{"compound": "La2Gd2Cu2MnO10", "space_group": "P21/c, no. 14", "method": "r2SCAN+U", "G [GPa]": 65, "Young modulus [GPa]": 171}